Compound, Symmetry, Method, K0 [GPa]
Hf2Co3Ni4, C2/m, SevenNet-l3i5 (machine-learned potential), 185